Compound & System & Theory & Remark & Result \\
\hline
α-cristobalite SiO$_2$(101) slab with 4.9 Si-H terminations per nm² of surface & reaction Si-H* + RuCp2 → Si-Ru(C5H5)* + CpH (RuCp2 = bis(cyclopentadienyl)ruthenium), 1.63 nm² cell, gas at 10 Pa & transition-state theory on rev-vdW-DF2//r²SCAN+rVV10 & not checked against measurements & activation energy from the local Arrhenius slope for gaseous product desorption at 250 °C 0.60 eV; common logarithm of k$_{des}$ in s⁻¹ for the volatile product at 250 °C 11.2 \\
bare Ru(0001) & reaction Ru(tmm)(CO)3 → C7H5O3Ru* + H* (by C-H scission; Ru(tmm)(CO)3 = tricarbonyl(trimethylenemethane)ruthenium) at a full inhibitor layer of hexafluoroacetylacetone (enol) (bound by Hhfac → C5HO2F6* + ½ H2; 2.5 per nm²), 1.57 nm² cell & r²SCAN+rVV10 & the inhibitors move aside, over an unknown barrier & net Bader charge of the reacting Ru atom at the TS 0.12 e; net Bader charge of the reacting C atom at the TS -0.37 e; net Bader charge of the reacting H atom at the TS -0.01 e \\
amorphous WO3 with 4.1 OH per nm² (a model of tungsten's native oxide) & reaction O-H* + HfCl4 → O-HfCl3* + HCl at a full inhibitor layer of 3-hexyne (bound by hexyne + H* → C6H11*; 2.7 per nm²), 1.46 nm² cell, gas at 10 Pa & transition-state theory on HSE06-D3(BJ)//r²SCAN+rVV10 & not checked against measurements; from a constrained structure, not a true saddle; one patch of a glass that a learned potential made; the products lie above the transition state; the separated products may be too high; with estimated vibrations & base-10 logarithm of the per-site net rate in s⁻¹ at 150 °C, assuming no competing reactions -8.2; base-10 logarithm of the per-site net rate in s⁻¹ at 250 °C, assuming no competing reactions -6.7; base-10 logarithm of the per-site net rate in s⁻¹ at 350 °C, assuming no competing reactions -5.7 \\
Cu$_2$O(100) with a bridging-OH density of 5.6 nm⁻² (copper native-oxide model), holding the O-MoOCl$_3$* left when MoOCl$_4$ reacts with O-H* and releases HCl & reaction MoOCl3* + H2 → MoHOCl2* + HCl, 1.43 nm² cell & r²SCAN+rVV10 & the precursor's own reaction is doubtful & bond distance of the new Mo-H bond in the final state 1.70 angstrom \\
clean (110) surface of tungsten & tetrakis(dimethylamido)hafnium adsorbed on a full inhibitor layer of acetone (bound by acetone → C3H5O* + ½ H2; 4.7 per nm²), less one molecule per cell,, 1.48 nm² cell & r²SCAN+rVV10 & not checked against measurements & energy of molecular adsorption, with negative values meaning bound -0.95 eV \\
TiN(111) with a full monolayer of O at the next-layer N lattice sites and 1/3 ML H bonded to O & reaction O-H* + Zr(NMe2)4 → O-Zr(NMe2)3* + HNMe2 (with further changes of bonds; Zr(NMe2)4 = tetrakis(dimethylamido)zirconium), 0.93 nm² cell & optB88-vdW//r²SCAN+rVV10 & not checked against measurements; other bonds change too & reaction energy including product desorption, relative to the separated reactants -3.32 eV \\
Si(100)-(2×1):Cl with one Cl per dimer atom & reaction MoCl5 → MoCl4(Cl)* + Cl* (in which the surface's Si-Cl bond parts, with what it took from the surface in brackets), 1.18 nm² cell & HSE06-D3(BJ)//r²SCAN+rVV10 & r2SCAN+rVV10 missed its lab check on barriers & reaction barrier from the adsorbed state 0.81 eV; energy of the transition state with respect to the separated reactants 0.29 eV \\
clean (111) surface of copper & reaction Ru(EtCp)2 → Ru(EtCp)* + EtCp* (Ru(EtCp)2 = bis(ethylcyclopentadienyl)ruthenium) at a full inhibitor layer of butanoic acid (bound by nPrCOOH → C4H7O2* + ½ H2; 6.1 per nm²), 1.48 nm² cell, gas at 10 Pa & transition-state theory on r²SCAN+rVV10 & not checked against measurements; a surface atom is drawn up, over an unknown barrier; from a constrained structure, not a true saddle; the inhibitors move aside, over an unknown barrier; with estimated vibrations & log10 of the frequency factor for reaction of the adsorbed molecule in s⁻¹ at 250 °C 13.9; log10 of the forward rate constant from the adsorbed state (s⁻¹) at 250 °C -28.8 \\
Mo native oxide, modeled as a-MoO$_3$ with 4.1 OH/nm² & reaction [C2H5O]* + HfCl4 → Cl* + [C2H5O]HfCl3 at a full inhibitor layer of ethanol (bound by EtOH + OH* → C2H5O* + H2O; 3.4 per nm²), 1.46 nm² cell & ωB97M-V//r²SCAN+rVV10 & not checked against measurements; from a constrained structure, not a true saddle; its electronic state is in doubt; one patch of a glass that a learned potential made & reaction barrier from the adsorbed state 0.87 eV \\
clean (001) surface of C54-TiSi$_2$ & tetrakis(dimethylamido)hafnium adsorbed on a full inhibitor layer of acetic acid (bound by AcOH → C2H3O2* + H*; 3.2 per nm²), less one molecule per cell,, 1.57 nm² cell & r²SCAN+rVV10 & the slab has a lower form & shortest Hf–Si distance between the molecule and the surface (Hf in the molecule, Si in the surface) 2.96 angstrom; height of the precursor's Hf relative to the undisturbed layer's topmost non-H atom -1.3 angstrom; Bader charge of the adsorbate -0.04 e \\
OH-terminated monoclinic HfO$_2$($\bar{1}$11) (2.3 terminal and 2.3 bridging OH nm⁻²) & reaction O-H* + Hf(NMe2)4 → O-Hf(NMe2)3* + HNMe2 (Hf(NMe2)4 = tetrakis(dimethylamido)hafnium) at a full inhibitor layer of (dimethylamino)trimethylsilane (bound by SiMe3(NMe2) + H* → SiC3H9* + C2H7N; 3.1 per nm²), 1.31 nm² cell, gas at 10 Pa & transition-state theory on ωB97M-V//r²SCAN+rVV10 & not checked against measurements; from a constrained structure, not a true saddle; with estimated vibrations & log10 of the forward rate constant from the adsorbed state (s⁻¹) at 250 °C -35.8 \\
uncovered WC(0001) terminated by W & reaction Ru(dmbd)(CO)3 → Ru(dmbd)(CO)2* + CO* (Ru(dmbd)(CO)3 = tricarbonyl(2,3-dimethylbutadiene)ruthenium), 0.88 nm² cell & rev-vdW-DF2//r²SCAN+rVV10 & not checked against measurements; other bonds change too & energy of the adsorbed products relative to the separated reactants, with surface annealing -4.94 eV \\
disordered RuO2 layer on Ru(0001), with 3.8 OH per nm² (a model of ruthenium's native oxide) & reaction C5H7O2* + H2O → Hacac + OH* at a full inhibitor layer of acetylacetone (enol) (bound by Hacac + OH* → C5H7O2* + H2O; 2.5 per nm²), 1.57 nm² cell & rev-vdW-DF2//r²SCAN+rVV10 & r2SCAN+rVV10 missed its lab check on layers' densities and losses; a higher saddle may lie on the way; an unconfirmed saddle; its electronic state is in doubt; one patch of a glass that a learned potential made; the saddle covers only an earlier part of the step & reaction barrier from the adsorbed state 1.12 eV; energy of the transition state with respect to the separated reactants 0.14 eV \\
bare Ge(100) in the p(2×2) buckled-dimer reconstruction relative to OH-terminated amorphous SiO$_2$ (4.1 groups/nm²) & initial uptake of Si2H6 with no inhibitor, precursor at 10 Pa & transition-state theory on optB88-vdW//r²SCAN+rVV10 (no better than guessing on published processes) & r2SCAN+rVV10 missed its lab check on sticking probabilities; first steps on ideal surfaces, not a film's selectivity; one patch of a glass that a learned potential made; the limits are for a further step that takes 1 s or no time; the slab has a lower form; this approach missed its lab check on selectivity; uptake on bare Ge is rough & lower limit of log₁₀[r$_{uptake}$(bare Ge)/r$_{uptake}$(SiO$_2$)] at 400 °C 3.8; lower limit of log₁₀[r$_{uptake}$(bare Ge)/r$_{uptake}$(SiO$_2$)] at 500 °C 3.1; lower limit of log₁₀[r$_{uptake}$(bare Ge)/r$_{uptake}$(SiO$_2$)] at 600 °C 2.2; upper limit of log10 selectivity (ratio of uptake rates) for bare Ge over SiO$_2$ at 400 °C 6.1; upper limit of log10 selectivity (ratio of uptake rates) for bare Ge over SiO$_2$ at 500 °C 5.4; upper limit of log10 selectivity (ratio of uptake rates) for bare Ge over SiO$_2$ at 600 °C 4.8 \\
Co native oxide surface model: wurtzite CoO(0001), 5.7 OH/nm², all bridging & reaction HfCl4 → HfCl3* + Cl* at a full inhibitor layer of 3-hexyne (bound by hexyne + H* → C6H11*; 2.8 per nm²), less one molecule per cell,, 1.40 nm² cell & optB88-vdW//r²SCAN+rVV10 & not checked against measurements; this method nearly closes the oxide's gap & energy of the transition state with respect to the separated reactants -2.73 eV; reaction barrier from the adsorbed state 0.20 eV; change in transition-state energy on inhibition, inhibited minus uninhibited, most favourable site on each surface -0.17 eV; energy change of reaction from isolated reactants to adsorbed products -2.81 eV \\
Mo(110)-(2×1)-O (0.5 ML, threefold hollow sites) & reaction HfCl4 → HfCl3* + Cl* at a full inhibitor layer of aniline (bound by aniline → C6H6N* + ½ H2; 3.9 per nm²), less one molecule per cell,, 1.82 nm² cell & r²SCAN+rVV10 & - & reacting Hf–Cl bond distance at the saddle point 3.09 angstrom; reacting Hf–O bond distance at the saddle point 2.21 angstrom; reacting Cl–Mo bond distance at the saddle point 2.53 angstrom \\
clean c-TaN(100), distorted & tetraisopropoxohafnium adsorbed, 1.54 nm² cell & optB88-vdW//r²SCAN+rVV10 & not checked against measurements; a structure isn't fully relaxed; its electronic state is in doubt; the ideal slab's distortion is peculiar to this cell & energy of molecular adsorption, with negative values meaning bound -4.50 eV \\
dimerized (100) face of Si$_{0.5}$Ge$_{0.5}$ (2×1 reconstruction, every dimer atom singly H-terminated) & reaction Si-H* + Ru(dmbd)(CO)3 → Si-Ru(CO)3(dmbd·H)* (Ru(dmbd)(CO)3 = tricarbonyl(2,3-dimethylbutadiene)ruthenium), 1.22 nm² cell & rev-vdW-DF2//r²SCAN+rVV10 & not checked against measurements; one random arrangement of the alloy & energy change of reaction from isolated reactants to adsorbed products -0.22 eV \\
amorphous Ta2O5 with 4.7 OH per nm², carrying the product of O-H* + Mo(NMe2)4 → O-Mo(NMe2)3* + HNMe2 (with further changes of bonds) & H2 adsorbed, 1.27 nm² cell & rev-vdW-DF2//r²SCAN+rVV10 & not checked against measurements; one patch of a glass that a learned potential made; the precursor's own reaction is doubtful; the slab has a lower form & energy of molecular adsorption, with negative values meaning bound -0.15 eV \\
non-crystalline TiO$_2$ with 4.1 OH nm⁻², on which O-H* + MoOCl$_4$ → O-MoOCl$_3$* + HCl has taken place & H2 adsorbed, 1.46 nm² cell & rev-vdW-DF2//r²SCAN+rVV10 & not checked against measurements; one patch of a glass that a learned potential made & energy of molecular adsorption, with negative values meaning bound -0.06 eV \\
amorphous Si$_2$N$_2$O (1.7 NH$_2$/nm², 3.4 OH/nm², 3.4 NH/nm²) & reaction O-[C3H9Si]* + Hf(NMe2)4 → O-Hf(NMe2)3* + [C3H9Si]NMe2 (Hf(NMe2)4 = tetrakis(dimethylamido)hafnium) at a full inhibitor layer of (dimethylamino)trimethylsilane (bound by SiMe3(NMe2) + H* → SiC3H9* + C2H7N; 2.5 per nm²), less one molecule per cell,, 1.18 nm² cell & r²SCAN+rVV10 & not checked against measurements; its edge-sharing tetrahedra may be unusually reactive; one patch of a glass that a learned potential made; the slab has a lower form & energy change of reaction from isolated reactants to adsorbed products -0.32 eV; reaction energy including product desorption, relative to the separated reactants -0.66 eV \\
clean (111) surface of platinum & reaction Ru(cymene)(chd) → C16H21Ru* + H* (by C-H scission; Ru(cymene)(chd) = (1,3-cyclohexadiene)(p-cymene)ruthenium), 1.07 nm² cell, gas at 10 Pa & transition-state theory on optB88-vdW//r²SCAN+rVV10 & r2SCAN+rVV10 missed its lab check on sticking probabilities; a higher saddle may lie on the way; crowded by its periodic images; its electronic state is in doubt & log10(k_−1/s⁻¹) for the reverse step at 250 °C 7.7; decadic logarithm of the reaction probability per incident molecule at 250 °C 0.0 \\